When BaSi (Cmcm) (r2SCAN structure, axes c < a < b) is calculated with r²SCAN + spin-orbit coupling, the Fermi velocity averaged over the Fermi surface is 4.41 ×10⁵ m/s.
When B2 ScCu (Pm-3m) (cell and coordinates from the r²SCAN meta-GGA) is calculated with PBEsol, the Fermi velocity averaged over the Fermi surface is 5.28 ×10⁵ m/s.
We ran LAK on tetragonal Mo5Si3 (I4/mcm) (r2SCAN structure) and found that its Fermi velocity averaged over the Fermi surface is 3.97 ×10⁵ m/s.
We ran LAK on filled beta-Mn-type Mo3Ni2N (cell and coordinates from the r²SCAN meta-GGA) and found that its Fermi velocity averaged over the Fermi surface is 1.87 ×10⁵ m/s.
We ran HSE06 on LaPtGa (Pnma) (r²SCAN meta-GGA geometry, axes labelled c, a, b from longest to shortest) and found that its Fermi velocity averaged over the Fermi surface is 5.00 ×10⁵ m/s.
We ran r2SCAN on B2 MgAg (Pm-3m) (cell and coordinates from the r²SCAN meta-GGA) and found that its Fermi velocity averaged over the Fermi surface is 14.0 ×10⁵ m/s.
When SrAl2 (Imma) (r2SCAN structure, axes a < c < b) is calculated with r²SCAN + spin-orbit coupling, the Fermi velocity averaged over the Fermi surface is 6.43 ×10⁵ m/s.
When Ni2SbTe2 (P63/mmc) (r2SCAN structure) is calculated with LAK (remark: without dispersion, so weakly bound layers or chains may lie too far apart), the Fermi velocity averaged over the Fermi surface is 5.40 ×10⁵ m/s.